formula  system  theory  remark  surface formation energy (mean of both faces, relative to the equally strained crystal) [J/m2]  energy relative to the bulk rutile (P42/mnm) phase without strain [meV per cation]  energy of the equally strained crystal that it was cut from relative to the bulk rutile (P42/mnm) phase without strain [meV per cation]  absolute vacuum-level difference between the two surfaces [eV]
substrate-free SnO2 film (tetragonal rutile, P42/mnm) with (100) orientation and 6 layers of cations  bare slab subjected to a biaxial strain of -2%  r2SCAN+rVV10  not checked against measurements  1.7  528.0  26.2  0.00